Computed values

formula & system & functional & remark & film energy relative to the wurtzite-type film [meV per formula unit] \\
\hline
Y-doped layered hexagonal Al0.75Sc0.25N (16.7% of cation sites, layers held flat) & film constrained in plane to the (0001) net of the wurtzite phase, equibiaxial strain -1%, alloy modeled by one Al28Sc12Y8N48 SQS & LDA & not checked against measurements & 241.7 \\
layered hexagonal (held flat) AlN with Sc on 8.33% of the cation sites & clamped to the wurtzite phase's (0001) plane at +2% biaxial strain, one quasi-random Al44Sc4N48 cell & r2SCAN & not checked against measurements & 242.5 \\
Y-doped layered hexagonal GaN (8.33% of cation sites, layers held flat) & film constrained in plane to the (0001) net of the wurtzite phase, equibiaxial strain +2%, alloy modeled by one Ga44Y4N48 SQS & HSE06 on r²SCAN+rVV10 geometries & not checked against measurements & 421.5 \\
(Zn, Si) co-doped layered hexagonal AlN with 8.33% Zn and 8.33% Si on the cation sites, layers held flat & film constrained in plane to the (0001) net of the wurtzite phase, equibiaxial strain -3%, alloy modeled by one Al40Zn4Si4N48 SQS & r²SCAN+rVV10 & not checked against measurements & 690.7 \\
layered hexagonal (held flat) GaN with Gd on 8.33% of the cation sites & clamped to the wurtzite phase's (0001) plane at -3% biaxial strain, one quasi-random Ga44Gd4N48 cell & r²SCAN+rVV10 & not checked against measurements & 597.7 \\
planar layered-hexagonal ZnO, constrained flat & ε_xx = ε_yy = +3% referred to the wurtzite phase's (0001) plane & PBEsol & not checked against measurements & 117.4 \\
La-doped layered hexagonal GaN (8.33% of cation sites, layers held flat) & film constrained in plane to the (0001) net of the wurtzite phase, equibiaxial strain +2%, alloy modeled by one Ga44La4N48 SQS & HSE06 on r²SCAN+rVV10 geometries & not checked against measurements & 433.6 \\
layered hexagonal (held flat) AlN with Ca on 8.33% of the cation sites and Si on 8.33% of the cation sites & clamped to the wurtzite phase's (0001) plane at 0% biaxial strain, one quasi-random Al40Ca4Si4N48 cell & r²SCAN+rVV10 & not checked against measurements & 467.5 \\